DFT results

Task: estimate the r²SCAN+SOC result for CuLiO (I4/mmm) (remark: The undoped crystal's own electrons and holes change the coefficient by 10 μV/K or more up to 10¹⁸ per cm³ at 900 K, and the second set's often at heavier doping and lower temperature too. Those values hang on the gap, and on giving electrons and holes the same relaxation time. r2SCAN usually makes a gap too narrow. HSE06 gives these bands a gap of 2.29 eV).
Answer: Seebeck coefficient along a at zero doping and T = 900 K -784 μV K⁻¹ and thermopower S (undoped, c direction, 900 K) -646 μV K⁻¹

Q: What does r²SCAN+SOC give for C4RhSc3 (C2/m) (remark: The undoped crystal's own electrons and holes change the coefficient by 10 μV/K or more up to 10²¹ per cm³ at 300 K, up to 10²¹ at 600 K and up to 10²¹ at 900 K, and the second set's often at heavier doping and lower temperature too. Those values hang on the overlap, and on giving electrons and holes the same relaxation time. r2SCAN can close a real gap)?
A: The 300 K thermoelectric power (TEP) without doping is 17 μV K⁻¹, the 600 K thermoelectric power (TEP) without doping is 19 μV K⁻¹ and the 900 K thermoelectric power (TEP) without doping is 20 μV K⁻¹.